Simulation summary

## Fe2GaV (Fm-3m), -1.5% biaxial strain in the (001) plane
DFT-HSE06 results
computed lowest direct band-gap energy E$_{dir}$: 1.661 eV
energy difference ΔE with respect to the unstrained lattice: 8.158 meV per atom
mean biaxial stress (tension positive): -7.884 GPa

## SrPdSb (P-6m2), +3% uniaxial strain along [1-100]
DFT (LDA) results
computed bandgap: 0.0 eV